First-principles data

CeVSe3 in Cmcm was studied in r²SCAN, where its ρ equals 6.22 g/cm³, its E_coh equals 4.84 eV per atom and its electronic density of states at the Fermi level N(E_F) equals 0.673 per eV per atom.

Within r²SCAN, Co3C2 in P4/mbm, tetragonal is found to have a ρ of 7.78 g/cm³, an energy above the lowest-energy combination of other phases of 489 meV/atom, an E_coh of 5.39 eV per atom and an electronic density of states at the Fermi level N(E_F) of 0.60 per eV per atom.

Au5Ag11Te8 in C2, monoclinic was studied in r2SCAN+rVV10, where its ρ equals 9.46 g/cm³, its energy above the lowest-energy combination of other phases equals 21 meV/atom and its E_coh equals 3.14 eV per atom.

Within r²SCAN, Pd8AuAl2 in C2/m is found to have a ρ of 11.18 g/cm³, an energy above the lowest-energy combination of other phases of 0 meV/atom, an E_coh of 4.45 eV per atom and an electronic density of states at the Fermi level N(E_F) of 0.42 per eV per atom.

Within r2SCAN+rVV10, BaGa4C5 in P21/m is found to have a ρ of 5.02 g/cm³, an energy above the lowest-energy combination of other phases of 40 meV/atom, an E_coh of 5.51 eV per atom and an electronic density of states at the Fermi level N(E_F) of 0.18 per eV per atom.

Au5Ge2As3 in Cm, monoclinic was studied in r2SCAN+rVV10, where its ρ equals 11.30 g/cm³, its energy above the lowest-energy combination of other phases equals 221 meV/atom, its E_coh equals 3.49 eV per atom and its electronic density of states at the Fermi level N(E_F) equals 0.29 per eV per atom.

SrC3 in C2/m, monoclinic was studied in r2SCAN+rVV10, where its ρ equals 3.36 g/cm³, its energy above the lowest-energy combination of other phases equals -9 meV/atom, its E_coh equals 6.41 eV per atom and its electronic density of states at the Fermi level N(E_F) equals 0.13 per eV per atom.

Within r²SCAN, AlSr2SbO5 in P21, monoclinic is found to have a ρ of 4.94 g/cm³, an energy above the lowest-energy combination of other phases of 75 meV/atom and an E_coh of 5.37 eV per atom.

Zn4IrC3 in P1, triclinic was studied in r²SCAN, where its ρ equals 8.02 g/cm³, its energy above the lowest-energy combination of other phases equals 60 meV/atom, its E_coh equals 4.58 eV per atom and its electronic density of states at the Fermi level N(E_F) equals 0.21 per eV per atom.

Within r2SCAN+rVV10, BaSn2S2 in P-3m1 is found to have a ρ of 4.24 g/cm³, an energy above the lowest-energy combination of other phases of 97 meV/atom, an E_coh of 4.19 eV per atom and an electronic density of states at the Fermi level N(E_F) of 0.02 per eV per atom.

Fe5CuN4 in P-4m2, tetragonal was studied in r²SCAN, where its ρ equals 5.96 g/cm³, its energy above the lowest-energy combination of other phases equals 56 meV/atom, its E_coh equals 4.70 eV per atom and its electronic density of states at the Fermi level N(E_F) equals 0.29 per eV per atom.

Within GGA-PBEsol, Ni3Mn in P63/mmc, hexagonal is found to have a ρ of 8.93 g/cm³, an energy above the lowest-energy combination of other phases of 32 meV/atom and an electronic density of states at the Fermi level N(E_F) of 1.32 per eV per atom.